crystal & space group & method & reflectance (450 nm) [%] & reflectance (550 nm) [%] & reflectance (633 nm) [%] & reflectance (650 nm) [%] \\
\hline
V2WRu3 & P4/mmm & r2SCAN & 62 & 63 & 63 & 63 \\